Simulation summary

With DFT-r2SCAN, we obtain for NiCu₂Zn₂ intermetallic (Cmmm) an ε″ (interband, 0.5 eV) of 40, an ε″ (interband, 0.75 eV) of 34, an ε″ (interband, 1 eV) of 25, an ε″ (interband, 1.25 eV) of 22, an ε″ (interband, 1.5 eV) of 19 and an ε″ (interband, 2 eV) of 12.
Calculations on ReCs₂IBr₅ (I4mm) with r2SCAN+rVV10 yield an energy above the hull (EAH) of 7 meV/atom, an E_coh of 3.25 eV/atom, a volumetric mass density of 5.16 g cm⁻³ and a formation energy per atom including spin-orbit coupling of -1.195 eV/atom.